Formula  Space group  Case  Method  Remark  Result
Sc4Ni3Pb4  R3, rhombohedral  -  PBEsol+DMFT at 600 K with a fixed double counting  -  magnetic ions' share of the states at the poorer edge of the gap by DMFT, taken as 0 if there is no gap or a wide band sets it 0.00 %
Cs2PdAs2  Cmcm, orthorhombic  -  r2SCAN+rVV10  -  density 5.11 g/cm³; energy above competing phases 211 meV/atom; cohesive energy 2.87 eV/atom; states at Fermi level 0.42 per eV per atom
Na5SiP3  P21/c, monoclinic  -  r²SCAN  -  bulk modulus 33 GPa
half-Heusler ZrCoSb  F-43m  (111) surface, no spin  r²SCAN  may be polar  surface energy 1.92 J/m²